Calculated properties

We ran DFT-HSE06 on Ga3O3N (space group Ima2, #46) and found that its calculated E_gap is 2.53 eV.

When Sr7Au3 (space group P63mc, #186) is calculated with DFT-r2SCAN, the shear modulus is 8 GPa and the Young's modulus is 22 GPa.

We ran r²SCAN+U on Li5Fe3Ti2O10 (space group P-1, #2) and found that its shear modulus is 67 GPa and its Young's modulus is 168 GPa.

We ran optB86b-vdW on PdAu2Te6 (space group P-31m, #162) and found that its volume is 25.7 Å3/atom.

When Zr36In18N18F (space group P-6m2) (no spin) is calculated with DFT-r2SCAN, the calculated E_gap is 0.00 eV.

When Sr2GaN (space group Cmcm, #63) is calculated with DFT-HSE06, the volume is 24.8 Å3/atom.

We ran r²SCAN+rVV10 on the (11-2) surface of Y4Se5S (space group C2/m) and found that its E_surf is 0.57 J m⁻².

When a (11-20)-oriented HfTi3 surface (space group P6/mmm, #191) is calculated with r²SCAN+rVV10, the E_surf is 2.28 J m⁻².

When YCu4Zn2 (space group I4/mmm, #139) is calculated with r²SCAN+rVV10, the magnetic moment per atom is 0.00 Bohr magnetons per atom.

When Sc9N5 (space group Cm) (no spin) is calculated with DFT-r2SCAN, the volume is 15.3 Å3/atom.

When TiNbB4 (space group P6/mmm, #191) is calculated with DFT-r2SCAN, the volume is 8.9 Å3/atom.

We ran DFT-PBEsol on LaPdSb2 (space group P4/nmm) (compare: mixture) and found that its V0 (PBEsol) is 24.83 Å3/atom and its energy of formation ΔEf (GGA-PBEsol) is -0.912 eV/atom.

When Cu3AsSeS3 (space group Cm, #8) is calculated with RPBE, the adsorption energy of atomic hydrogen at the GGA-RPBE level is -0.57 eV and the RPBE Ead(OH) is 0.71 eV.

When Zn2BeO3 (space group Cmc21, #36) is calculated with DFT-r2SCAN, the magnetic moment per atom is 0.00 Bohr magnetons per atom.

We ran DFT-PBEsol on Ti3IrN (space group Cmcm, #63) and found that its volume is 13.2 Å3/atom.

We ran the study of a defect (r²SCAN, against HSE06's band edges) on interstitial Mg in CuGe12Si16P3 (space group P1) and found that its mid-gap defect formation energy in the most favourable chemical-potential limit is 1.68 eV and its formation energy of the interstitial with the Fermi level at midgap, referenced to the pure element is 0.60 eV.